Computed values

Crystal, Symmetry, Case, Method, Result
HeCs₂SiF₆, #225, -, the Bethe-Salpeter equation (on r2SCAN's bands), binding energy of the lowest singlet exciton by the Bethe-Salpeter equation 1.914 eV; height of the first bright exciton above the lowest singlet 507 meV; total oscillator strength of the first bright exciton 14.11 per nm³; best-polarised oscillator strength of the first bright exciton 14.1 per nm³; height of the lowest singlet exciton above the lowest triplet 267.6 meV
SrBe2N2, I4/mcm, -, the Bethe-Salpeter equation (on r2SCAN's bands), binding energy of the lowest singlet exciton by the Bethe-Salpeter equation 0.270 eV; height of the lowest singlet exciton above the lowest triplet 6.9 meV
LiCoO2, Fd-3m, -, the Bethe-Salpeter equation (on r2SCAN's bands), binding energy of the lowest singlet exciton by the Bethe-Salpeter equation 1.365 eV; height of the first bright exciton above the lowest singlet 950 meV; height of the lowest singlet exciton above the lowest triplet 670.4 meV
BaBe₂B₂O₆, #70, -, the Bethe-Salpeter equation (on r2SCAN's bands), binding energy of the lowest singlet exciton by the Bethe-Salpeter equation 1.304 eV; separation of the lowest singlet from the first that isn't dark 196 meV; height of the lowest singlet exciton above the lowest triplet 191.4 meV
LuCN₂F, #47, -, the Bethe-Salpeter equation (on r2SCAN's bands), binding energy of the lowest singlet exciton by the Bethe-Salpeter equation 1.114 eV; height of the lowest singlet exciton above the lowest triplet 506.2 meV
LiAuF4, C2/m, -, the Bethe-Salpeter equation (on r2SCAN's bands), binding energy of the lowest singlet exciton by the Bethe-Salpeter equation 3.739 eV; height of the lowest singlet exciton above the lowest triplet 476.4 meV
Sc₂MgNa₂S₅, #160, gap: HSE06, the Bethe-Salpeter equation (on r2SCAN's bands), binding energy of the lowest singlet exciton by the Bethe-Salpeter equation 0.319 eV; height of the lowest singlet exciton above the lowest triplet 1.2 meV
cubic perovskite cesium calcium fluoride, -, -, the Bethe-Salpeter equation (on r2SCAN's bands), binding energy of the lowest singlet exciton by the Bethe-Salpeter equation 1.365 eV; height of the first bright exciton above the lowest singlet 0.000 meV; total oscillator strength of the first bright exciton 22.59 per nm³; best-polarised oscillator strength of the first bright exciton 22.6 per nm³; height of the lowest singlet exciton above the lowest triplet 302.1 meV
Ba4Cd3O4S3, P63mc, gap: HSE06, the Bethe-Salpeter equation (on r2SCAN's bands), binding energy of the lowest singlet exciton by the Bethe-Salpeter equation 0.176 eV; height of the first bright exciton above the lowest singlet 0.000 meV; separation of the lowest singlet from the first that isn't dark 0.000 meV; height of the lowest singlet exciton above the lowest triplet 23.2 meV
ilmenite cadmium titanate, -, gap: HSE06, the Bethe-Salpeter equation (on r2SCAN's bands), binding energy of the lowest singlet exciton by the Bethe-Salpeter equation 0.583 eV; height of the first bright exciton above the lowest singlet 0.000 meV; total oscillator strength of the first bright exciton 0.19 per nm³; best-polarised oscillator strength of the first bright exciton 0.3 per nm³; height of the lowest singlet exciton above the lowest triplet 110.0 meV
TlK₅P₂S, #44, gap: HSE06, the Bethe-Salpeter equation (on r2SCAN's bands), binding energy of the lowest singlet exciton by the Bethe-Salpeter equation 1.018 eV; height of the lowest singlet exciton above the lowest triplet 176.7 meV
YLiCs₂F₆, #225, -, the Bethe-Salpeter equation (on r2SCAN's bands), binding energy of the lowest singlet exciton by the Bethe-Salpeter equation 2.599 eV; height of the first bright exciton above the lowest singlet 187 meV; separation of the lowest singlet from the first that isn't dark 187 meV; total oscillator strength of the first bright exciton 0.90 per nm³; best-polarised oscillator strength of the first bright exciton 0.9 per nm³; height of the lowest singlet exciton above the lowest triplet 303.5 meV